DFT results

| Crystal | Symmetry | Case | Functional | Result |
|---|---|---|---|---|
| α-Al2O3 | R-3c | -1.2% biaxial strain in the (0001) plane | rigid-ion Morse (force field) | energy relative to the unstrained cell 4.590 meV/atom; mean in-plane stress, positive in tension -7.471 GPa |
| AlGaIn₂N₄ | No. 8 | under biaxial strain of -1% in the (001) plane | GGA-PBE | volume 13.3 Å³/atom |
| Sb₈Te₉ | No. 166 | uniaxially strained by +2% along [112̄0], zero transverse strain | revPBE+D3(BJ) | computed band gap 0.00 eV |
| VHfB₂ | No. 31 | - | GGA-PBEsol | longest distance from V to its first shell of neighbours 2.301 Å |